crystal, space group, system, functional, remark, result
Pd₇AlGe₂, "I4/mmm, tetragonal", "As-on-Ge substitution, site fraction 1/6", DFT-PBEsol, -, density of states within about 0.4 eV of the Fermi level 0.317 states/eV per atom
VPd2NiGe2, P-4m2, "neutral V vacancy, 24-atom cell", HISS, -, density of states within about 0.4 eV of the Fermi level 0.258 states/eV per atom; spin polarisation near the Fermi level -28.37 %; net spin moment of the cell 11.29 μB; largest spin moment on one atom 2.500 μB
AgCu2SbSe4, I-42m, "Hg substituting for Ag, 1 in 4", DFT (LDA), -, density of states within about 0.4 eV of the Fermi level 0.338 states/eV per atom
Sr2PtZn3Ga4, P-4m2, "neutral Sr vacancy, 30-atom cell", optB88-vdW, -, density of states within about 0.4 eV of the Fermi level 0.436 states/eV per atom
Zr₃Ti₂Ir₃, "P6₃/mcm, hexagonal", "Fe-on-Ir substitution, 8.33% Fe substitution", r²SCAN-L, -, density of states within about 0.4 eV of the Fermi level 1.002 states/eV per atom
W₂Mo₃N₅, "P6̄m2, hexagonal", "P-on-N substitution (site 1 of 3), 20% P substitution", WC, -, density of states within about 0.4 eV of the Fermi level 0.589 states/eV per atom
Sc₈Hf₂Zr, "P1̄, triclinic", "Nb-on-Sc substitution (next to 2 Hf, 9 Sc and 1 Zr), site fraction 1/24", DFT-r2SCAN, -, density of states within about 0.4 eV of the Fermi level 1.428 states/eV per atom
Hf3TiC2N2, C2/m, "neutral Hf vacancy (site 4 of 4), 48-atom cell", DFT-HSE06, -, density of states within about 0.4 eV of the Fermi level 0.199 states/eV per atom
Pt2AuCu2Pd3, C2/m, -, DFT-PBEsol, -, density of states within about 0.4 eV of the Fermi level 0.936 states/eV per atom
YPtAs, P63/mmc, "Ca substituting for Y (site 2 of 2), 25% Ca", WC, -, density of states within about 0.4 eV of the Fermi level 0.342 states/eV per atom
Sc₂PtPd, "Fm3̄m, cubic", "neutral Pd antisite on the Pt site, 32-atom host supercell", DFT-HSE06, -, density of states within about 0.4 eV of the Fermi level 0.481 states/eV per atom
Ni₆Sb, "P4/mmm, tetragonal", -, DFT-PBEsol, -, density of states within about 0.4 eV of the Fermi level 1.358 states/eV per atom; spin polarisation near the Fermi level -30.83 %; largest spin moment on one atom 0.561 μB
PtAu₂, "I4/mmm, tetragonal", -, optB88-vdW, -, density of states within about 0.4 eV of the Fermi level 0.489 states/eV per atom
SrAuAs, "P6̄m2, hexagonal", -, rMS-RPBEl, -, density of states within about 0.4 eV of the Fermi level 0.213 states/eV per atom
TiNb₈, "I4/mmm, tetragonal", "Mo-on-Nb substitution (next to 6 Nb and 2 Ti), site fraction 1/24", DFT-HSE06, -, density of states within about 0.4 eV of the Fermi level 1.127 states/eV per atom
WMo₂VTe₈, "P1, triclinic", "neutral Te antisite on the Mo site (site 2 of 2), 24-atom host supercell", r²SCAN+rVV10, doubtful, density of states within about 0.4 eV of the Fermi level 0.261 states/eV per atom; spin polarisation near the Fermi level 10.90 %; net spin moment of the cell 1.986 μB; largest spin moment on one atom 1.762 μB